Simulation summary

With MACE-MPA-0 (machine-learned potential), we obtain for RuLaN₂ (space group #152) a lowest optical phonon at the zone centre (negative if imaginary) of 70.02 cm⁻¹.

With HSE06, we obtain for La₃MgN (space group #47) a lowest optical phonon at the zone centre (negative if imaginary) of 54.71 cm⁻¹.